DFT results

compound, space group, case, method, result
O₄SnTi, Cmmm, -, r²SCAN+U, "4-phonon to total scattering rate ratio τ_4ph⁻¹/τ_tot⁻¹ for heat-carrying modes (phonon BTE, r2SCAN+U, 300 K) 19.8 %"
Ti2V(PO4)3, Cmcm, temperature: 300, r²SCAN+U, "4-phonon to total scattering rate ratio τ_4ph⁻¹/τ_tot⁻¹ for heat-carrying modes (phonon BTE, r2SCAN+U, 300 K) 3.2 %; thermal-conductivity-weighted median phonon mean free path Λ50 at room temperature (Boltzmann transport, r2SCAN with Hubbard U) 42.3 nm"
CdMnO₄Sn, P4₁22, temperature: 300, r²SCAN+U, "4-phonon to total scattering rate ratio τ_4ph⁻¹/τ_tot⁻¹ for heat-carrying modes (phonon BTE, r2SCAN+U, 300 K) 4.0 %; thermal-conductivity-weighted median phonon mean free path Λ50 at room temperature (Boltzmann transport, r2SCAN with Hubbard U) 126.8 nm"
In₃O₆V, Ia3̄, "temperature: 300, grain: 20", r²SCAN+U, "4-phonon to total scattering rate ratio τ_4ph⁻¹/τ_tot⁻¹ for heat-carrying modes (phonon BTE, r2SCAN+U, 300 K) 2.0 %; thermal-conductivity-weighted median phonon mean free path Λ50 at room temperature (Boltzmann transport, r2SCAN with Hubbard U) 6.1 nm"
Al₂O₅V, C2/c, temperature: 300, r²SCAN+U, "4-phonon to total scattering rate ratio τ_4ph⁻¹/τ_tot⁻¹ for heat-carrying modes (phonon BTE, r2SCAN+U, 300 K) 4.0 %; thermal-conductivity-weighted median phonon mean free path Λ50 at room temperature (Boltzmann transport, r2SCAN with Hubbard U) 44.5 nm"
AlWO4, C2/m, -, r²SCAN+U, "4-phonon to total scattering rate ratio τ_4ph⁻¹/τ_tot⁻¹ for heat-carrying modes (phonon BTE, r2SCAN+U, 300 K) 2.4 %"
LaMoO3, Pnma, temperature: 300, r²SCAN+U, "4-phonon to total scattering rate ratio τ_4ph⁻¹/τ_tot⁻¹ for heat-carrying modes (phonon BTE, r2SCAN+U, 300 K) 9.0 %; thermal-conductivity-weighted median phonon mean free path Λ50 at room temperature (Boltzmann transport, r2SCAN with Hubbard U) 40.3 nm; enhancement of lattice thermal conductivity by isotopic purification at room temperature (r2SCAN+U) 0.9 %"
AlCl₆Cr, C2, -, r²SCAN+U+rVV10, "4-phonon to total scattering rate ratio τ_4ph⁻¹/τ_tot⁻¹ for heat-carrying modes (phonon BTE, r2SCAN+U, 300 K) 6.1 %; thermal-conductivity-weighted median phonon mean free path Λ50 at room temperature (Boltzmann transport, r2SCAN with Hubbard U) 34.2 nm"